We ran transition-state theory on HSE06-D3(BJ)//r²SCAN+rVV10 (no better than guessing on published processes) on the initial uptake of GeH4 with no inhibitor on Ge(100)-(2×1):H with one H per dimer atom versus amorphous SiO2 with 4.1 OH nm⁻² (p_precursor = 10 Pa) (remark: r2SCAN+rVV10 missed its lab check on sticking probabilities; first steps on ideal surfaces, not a film's selectivity; one patch of a glass that a learned potential made; the reference surface relaxed to a lower form; the slab has a lower form; this approach missed its lab check on selectivity) and found that its log10 of the uptake rate on hydrogen-terminated germanium relative to SiO2 at 400 °C is 0.0, its log10 of the uptake rate on hydrogen-terminated germanium relative to SiO2 at 500 °C is 0.1 and its log10 of the uptake rate on hydrogen-terminated germanium relative to SiO2 at 600 °C is 0.2.
When gaseous MoMeF3⁺ (doublet, cation of: trifluoro(methyl)molybdenum) is calculated with ωB97X-D3(BJ), the ZPVE is 1.148 eV, the lowest harmonic vibrational frequency is 50 cm^-1 and the highest vibrational frequency in the harmonic approximation is 3149 cm^-1.
When SiGe (F-43m) with Bi on 1.56% of the Si sites (3.7×10²⁰ cm⁻³) (ordered alloy, periodic array of neutral dopants, at the undoped r2SCAN lattice, no spin-orbit coupling) is calculated with LAK on r²SCAN geometries (remark: the same calculation in HSE06 missed its lab check), the calculated dopant-induced band-gap change ΔEg between host-derived band edges is -0.037 eV.
We ran PBEsol ΔSCF on r²SCAN+rVV10 geometries on a Cl atom (bonded to Si; accepting an H bond from O; one of 2 alike) of intact adsorbed SiCl2 on hydroxylated alpha-phase Al2O3 (0001) with 15.3 × 10¹⁴ bridging OH groups per cm² (surface coverage 0.73 nm⁻²) (remark: its lab check passed, but had no case like this) and found that its Cl 2p3/2 core ionization energy (relative to the vacuum level of the surface with no adsorbate, calibrated using one experimental peak) is 203.23 eV.
When B2H6 adsorbate on Si–CH3-functionalized α-cristobalite SiO2(101) (Si–CH3: 4.9 nm⁻²) (molecularly adsorbed at 0.61 per nm²) is calculated with r²SCAN+rVV10, the E_def(surface) is 0.01 eV, the adsorbate contribution to the deformation energy is 0.00 eV, the adsorbate-surface interaction energy E_int at the adsorbed geometry is -0.21 eV and the Ec^nl contribution to E_ads is -0.15 eV.
We ran B2GP-PLYP-D3(BJ)//ωB97X-D3(BJ) on the gas-phase dissociative ionization e⁻ + Hnacnac → CH3NHCCHC(CH3)NCH3⁺ + CH3 + 2 e⁻ (parent molecule: N,N'-dimethyl-2,4-pentanediimine (enamine)) (remark: this method's mean absolute error is over its lab check's limit) and found that its thermochemical onset at 0 K is 10.05 eV.
We ran LAK on r²SCAN geometries on an O atom (bonded to 4 Zn; 2.27 Å from the defect) at interstitial H (charge -1; as a hydroxyl; nearest metals Ga at 2.3 Å, Zn at 2.4 Å, Zn at 2.5 Å, Zn at 2.6 Å and Zn at 2.6 Å) in a-In–Ga–Zn–O with cation ratio In:Ga:Zn = 1:3:6 (remark: such values missed their lab check; a learned potential made the glass; metals trap two of the electrons, and in HSE06 such forms are almost never as stable as charge +1; includes a lasting rearrangement of the glass) and found that its nuclear quadrupole coupling constant C_Q of ¹⁷O is 1.74 MHz.
We ran r2SCAN on a Ga atom (bonded to 4 O; to 5 O without the defect; 2.16 Å from the defect) at an O vacancy (charge +2; the missing O was bonded to 1 In and 2 Ga; nearest metals In at 1.8 Å, Ga at 1.9 Å, Ga at 2.2 Å, Ga at 3.5 Å and Zn at 3.7 Å) in amorphous In-Ga-Zn oxide (In:Ga:Zn = 1:2:1) (remark: not checked against measurements; a learned potential made the glass; includes a lasting rearrangement of the glass; without the cell's charged background, about 0.2 eV higher per unit of positive charge; with the core hole its sign may differ) and found that its initial-state ΔBE(Ga 1s) vs. the Ga mean in the defect-free film is -0.11 eV and its initial-state Ga 1s core-level shift (CLS) from the same atom's binding energy in the pristine structure is -0.05 eV.
When Si at the (310)[001] Σ5 STGB of bcc Mo (substitutional at Mo site, 3.19 solute atoms/nm²) is calculated with r2SCAN (remark: the solute changed the boundary's structure), the min. Si-Mo interatomic distance, d_min is 2.49 Å, the net Bader charge of the Si solute atom is -0.63 e and the expansion normal to the boundary relative to the clean boundary is -0.13 Å.
We ran r2SCAN on an O atom (neighbours Zn at 1.92 Å (which has 3 O), Zn at 1.95 Å (4 O), Zn at 2.05 Å (5 O), In at 2.16 Å (6 O); 2.74 Å from the defect) at interstitial H (charge -1; as H on metal; nearest metals Zn at 1.7 Å, In at 1.8 Å, Ga at 2.5 Å, Zn at 3.3 Å and Zn at 3.3 Å) in a-InGaZnO4 model prepared by cooling at 270 K/ps (remark: not checked against measurements; a learned potential made the glass; usually not the lowest form at this charge; without the cell's charged background, about 0.2 eV higher per unit of positive charge; with the core hole its sign may differ) and found that its initial-state ΔBE(O 1s) vs. the O mean in the defect-free film is -0.16 eV and its initial-state O 1s core-level shift (CLS) from the same atom's binding energy in the pristine structure is 0.32 eV.
When the gas-phase reaction Zn(NEt2)2 + NH3 → Zn(NH2)(NEt2) + HNEt2 is calculated with ωB97M(2)//PBE0-D3(BJ) (remark: not checked against measurements; the barrier from the reactants' complex may be much higher), the ΔH‡ (298 K), one step, relative to separated reactants is 10.2 kJ mol⁻¹.
When RuO4 adsorbed on a full inhibitor layer of trimethoxy(propyl)silane (bound by Si(nPr)(OMe)3 → SiC6H15O3* + ½ H2; 1.9 per nm²) on clean ruthenium (0001) surface (1.57 nm² supercell, gas pressure 10 Pa) is calculated with transition-state theory on optB88-vdW//r²SCAN+rVV10 (remark: not checked against measurements; its electronic state is in doubt; with estimated vibrations), the lg θeq for molecular adsorption at 250 °C, with no reactions considered is 0.0.
We ran ωB97M(2)//PBE0-D3(BJ) on the gas-phase reaction LaCp2(NHMe) → LaCp2 + NHMe (remark: not checked against measurements) and found that its bond dissociation enthalpy (BDE) at 298 K is 362.6 kJ mol⁻¹.
When the gas-phase dissociation SiF3(OSiH3) → SiF3 + SiH3O is calculated with ωB97M-V//ωB97X-D3(BJ) (remark: not checked against measurements), the D_0 is 6.19 eV.
When slip by 1/2[1-10] on (111) in aluminium phosphide (AlP) (space group F-43m) (slip between the widely spaced atomic planes (shuffle)) is calculated with PBEsol on r²SCAN geometries (remark: not checked against measurements), the unstable stacking fault energy γ_usf with relaxation only normal to the slip plane is 1163 mJ/m².
We ran PBEsol on a free-standing 0.93 nm diameter [110] nanowire of CoAl (space group Pm-3m) (24 atoms per repeat, as Al12Co12, 300 K, current along the wire, by projection on atomic spheres) and found that its ballistic conductance fraction at undercoordinated sites is 91.0 %.